Computed values

| crystal | case | functional | remark | lowest segregation energy, referenced to a substitutional site in bulk IrAl (negative values favour segregation) [eV] |
|---|---|---|---|---|
| IrAl (CsCl prototype), Σ5 (310)[001] symmetric tilt GB, Mo on Ir site | one impurity atom per 0.85 nm² | PBEsol | not checked against measurements | 0.01 |